Computed values

| crystal | case | theory | remark | reaction energy ΔE for taking up the ligand [eV] |
|---|---|---|---|---|
| HfO2(-111) (monoclinic, fluorinated surface, 18.3 F/nm²) | reaction HfBr3* + F* + HBr(g) → HfBr4* + HF(g) at a top Hf atom (originally bonded to already come out onto the surface, 6.3 Å from its site, and has 6 F), with surface reconstruction, 1.31 nm² surface cell | r2SCAN+rVV10 | not checked against measurements; a state may be metastable; the surface has many rebuilt forms, and lower ones may exist; the surface is metastable, as it has a lower form | 0.55 |
| ZnF2(110) | reaction Zn(py)* + pyridine(g) → Zn(py)2* (py = pyridine) at a top Zn atom (originally bonded to 5 F), lateral cell area of 1.65 nm² | r2SCAN+rVV10 | not checked against measurements; a state may be metastable | -0.59 |
| HfF4 in the amorphous phase | reaction HfI3* + F* + SiI4(g) → HfI4* + SiFI3(g) at a top Hf atom (originally bonded to 6 F), lateral cell area of 1.39 nm² | rev-vdW-DF2//r2SCAN+rVV10 | not checked against measurements; a state may be metastable; one site of one small amorphous model | 0.51 |
| MgF2(110) | reaction Mg(acac)* + F* + Sn(acac)2(g) → Mg(acac)2* + SnF(acac)(g) at a top Mg atom (originally bonded to 5 F), lateral cell area of 1.58 nm² | RPBE//r2SCAN+rVV10 | not checked against measurements; a state may be metastable | 0.77 |
| ZrF4 (β polymorph), (100) surface | reaction ZrH3* + F* + SiH4(g) → ZrH4* + SiH3F(g) at a top Zr atom (originally bonded to 6 F), lateral cell area of 1.54 nm² | HSE06-D3(BJ)//r2SCAN+rVV10 | not checked against measurements | 1.01 |
| surface site with coordination number 5 on α-AlF3(01-12) | reaction Al(CH3)* + F* + CH4(g) → Al(CH3)2* + HF(g) at a top Al atom (originally bonded to 5 F), lateral cell area of 1.92 nm² | RPBE//r2SCAN+rVV10 | not checked against measurements; a state may be metastable | 2.93 |
| AlOF in the amorphous phase | reaction Al* + F* + Zn(C2H5)2(g) → Al(C2H5)* + ZnF(C2H5)(g) at a top Al atom (originally bonded to 4 F and 2 O), with surface reconstruction, 1.39 nm² surface cell | HSE06-D3(BJ)//r2SCAN+rVV10 | not checked against measurements; one site of one small amorphous model | 0.79 |
| LaF3(0001) | reaction LaI* + F* + HI(g) → LaI2* + HF(g) at a top La atom (originally bonded to 9 F), lateral cell area of 1.33 nm² | ωB97M-V//r2SCAN+rVV10 | not checked against measurements | -0.21 |
| LaCl3(10-10) | reaction La(acac)2* + Cl* + Hacac(g) → La(acac)3* + HCl(g) at a top La atom (originally bonded to 8 Cl), lateral cell area of 1.96 nm² | ωB97M-V//r2SCAN+rVV10 | not checked against measurements | 0.09 |
| chlorinated monoclinic HfO2(-111) surface at a Cl coverage of 9.2 nm⁻² | reaction Hf* + NH3(g) → Hf(NH3)* at a top Hf atom (originally bonded to 4 O and 3 Cl), lateral cell area of 1.31 nm² | ωB97M-V//r2SCAN+rVV10 | not checked against measurements; includes the strain of a crowded layer; may include a rearrangement of the surface | -1.40 |
| FeCl2(10-14) | reaction Fe* + CO(g) → Fe(CO)* at a top Fe atom (originally bonded to 5 Cl), 1.50 nm² cell | HSE06-D3(BJ)//r2SCAN+rVV10 | not checked against measurements; another spin state is close in energy | -0.42 |
| Ru(0001) with one atom added on the surface | reaction Ru(HCOO)2* + HCOOH(g) → Ru(HCOO)3* + 0.5 H2(g) at the added Ru atom (originally bonded to 3 Ru), lateral cell area of 1.57 nm² | RPBE//r2SCAN+rVV10 | not checked against measurements; a state may be metastable; its electronic state is in doubt | 0.07 |
| NiCl2(10-14) | reaction Ni* + Cl* + CH4(g) → Ni(CH3)* + HCl(g) at a top Ni atom (originally bonded to 5 Cl), lateral cell area of 1.44 nm² | rev-vdW-DF2//r2SCAN+rVV10 | not checked against measurements; another spin state is close in energy; its electronic state is in doubt | 2.16 |
| clean β-Ga2O3(010) | reaction Ga* + Hhfac(g) → Ga(hfac)* + H* (on O) at a top Ga atom (originally bonded to 3 O), lateral cell area of 1.37 nm² | ωB97M-V//r2SCAN+rVV10 | not checked against measurements; the surface is metastable, as it has a lower form | -3.26 |
| fluorine-passivated α-Al2O3(0001) with 10.2 fluorine atoms per nm² | reaction Al(NH3)* + NH3(g) → Al(NH3)2* at a top Al atom (originally bonded to 3 F and 3 O), with surface reconstruction, 1.37 nm² surface cell | RPBE//r2SCAN+rVV10 | not checked against measurements; a state may be metastable; the starting site has a lower form; the surface has many rebuilt forms, and lower ones may exist | -0.45 |
| YF3(010) | reaction Y* + F* + SiCl4(g) → YCl* + SiFCl3(g) at a top Y atom (originally bonded to 8 F), 1.66 nm² cell | r2SCAN+rVV10 | not checked against measurements | -0.43 |
| bare bixbyite Y2O3(111) surface | reaction Y(HCOO)2* + HCOOH(g) → Y(HCOO)3* + H* (on O) at a top Y atom (originally bonded to 5 O), lateral cell area of 1.94 nm² | HSE06-D3(BJ)//r2SCAN+rVV10 | not checked against measurements; a state may be metastable | -1.70 |
| InF3(01-12) | reaction In* + F* + Si(CH3)3(OCH3)(g) → In(OCH3)* + SiF(CH3)3(g) at a top In atom (originally bonded to 6 F), lateral cell area of 1.17 nm² | r2SCAN+rVV10 | not checked against measurements | -0.41 |
| β-ZrF4(-111) | reaction ZrBr2* + F* + HBr(g) → ZrBr3* + HF(g) at a top Zr atom (originally bonded to 6 F), 1.80 nm² cell | rev-vdW-DF2//r2SCAN+rVV10 | not checked against measurements; a state may be metastable | 0.49 |
| unmodified (-111) face of monoclinic-phase ZrO2 | reaction Zr* + CH3COOH(g) → Zr(CH3COO)* + H* (on O) at a top Zr atom (originally bonded to 6 O), lateral cell area of 1.33 nm² | HSE06-D3(BJ)//r2SCAN+rVV10 | not checked against measurements | -2.75 |
| sixfold-coordinated site on ScF3(100) | reaction ScCl* + F* + HCl(g) → ScCl2* + HF(g) at a top Sc atom (originally bonded to 6 F), lateral cell area of 1.62 nm² | rev-vdW-DF2//r2SCAN+rVV10 | not checked against measurements | 0.21 |
| pristine wurtzite ZnO(10-10) | reaction ZnCl2* + NH3(g) → ZnCl2(NH3)* at a top Zn atom (originally bonded to 3 O), lateral cell area of 1.34 nm² | HSE06-D3(BJ)//r2SCAN+rVV10 | not checked against measurements; a state may be metastable | -1.20 |
| CoCl2(10-14) | reaction Co* + Cl* + HI(g) → CoI* + HCl(g) at a top Co atom (originally bonded to 5 Cl), lateral cell area of 1.49 nm² | RPBE//r2SCAN+rVV10 | not checked against measurements | -0.09 |
| fluorinated anatase TiO2(101) surface bearing 10.3 F per nm² | reaction Ti(acac)* + F* + Sn(acac)2(g) → Ti(acac)2* + SnF(acac)(g) at a top Ti atom (originally bonded to 4 O and 2 F), lateral cell area of 1.16 nm² | rev-vdW-DF2//r2SCAN+rVV10 | not checked against measurements; crowded by its periodic images | 0.07 |
| Co(0001) with one atom added on the surface | reaction Co(CO)* + CO(g) → Co(CO)2* at the added Co atom (originally bonded to 3 Co), lateral cell area of 1.31 nm² | RPBE//r2SCAN+rVV10 | not checked against measurements; a state may be metastable | -1.30 |
| CuCl2(001) | reaction Cu* + Cl* + CH3OH(g) → Cu(OCH3)* + HCl(g) at a top Cu atom (originally bonded to 4 Cl), 1.67 nm² cell | r2SCAN+rVV10 | not checked against measurements; a lower magnetic state may exist | 0.27 |
| bare bixbyite In2O3(111) surface | reaction In(OiPr)* + iPrOH(g) → In(OiPr)2* + H* (on O) at a top In atom (originally bonded to 5 O), lateral cell area of 1.78 nm² | rev-vdW-DF2//r2SCAN+rVV10 | not checked against measurements; a state may be metastable | -1.69 |
| δ-ZnCl2(100) | reaction Zn(acac)* + Cl* + Hacac(g) → Zn(acac)2* + HCl(g) at a top Zn atom (originally bonded to 4 Cl), 1.82 nm² cell | r2SCAN+rVV10 | not checked against measurements | 0.59 |